Task: estimate the MS2 result for rhombohedral CdSnTe2 in R3m.
Answer: average electron effective mass 0.47 m_0

Q: What does HSE06 hybrid DFT give for monoclinic BeAs2 in C2/c (P = 8 GPa) (remark: doubtful)?
A: The average electron effective mass is 0.36 m_0.

Q: What does DFT (PBEsol) give for orthorhombic Ni3Ti3GeSi2 in Imm2 (remark: doubtful)?
A: The average electron effective mass is 0.85 m_0.

Q: What does HSE06 hybrid DFT give for cubic AlN in F-43m (P = 12 GPa)?
A: The average electron effective mass is 0.36 m_0.

Task: estimate the DFT (PBEsol) result for NiAs-type MgTe in P63/mmc (+1.5% biaxial strain in the (0001) plane).
Answer: average electron effective mass 0.28 m_0

Q: What does TASK give for MgSc2SiN4 in I-42m?
A: The average electron effective mass is 0.85 m_0.

Task: estimate the TM result for Cs2HfF4Cl2 in C2/m (remark: doubtful: it relaxed to a cell whose proportions differ from the given one's by over 8%).
Answer: average electron effective mass 1.86 m_0

Task: estimate the r2SCAN meta-GGA result for tetragonal Al2CaS4 in I422 (-1.6% uniaxial strain parallel to [100]) (remark: doubtful).
Answer: average electron effective mass 0.54 m_0

Task: estimate the r2SCAN-L result for LuHI2 in P63/mmc.
Answer: average electron effective mass 0.67 m_0

Task: estimate the DFT (PBEsol) result for orthorhombic MgCa2Te3 in Immm (remark: doubtful).
Answer: average electron effective mass 0.36 m_0

Task: estimate the r2SCAN meta-GGA result for monoclinic TlKMg2Cs2Te4 in Cm (strained +3% in shear between [100] and [010]).
Answer: average electron effective mass 0.69 m_0

Q: What does r2SCAN+D4 give for monoclinic In2Si2O7 in P21/m (+1.5% uniaxial strain parallel to [100])?
A: The average electron effective mass is 0.34 m_0.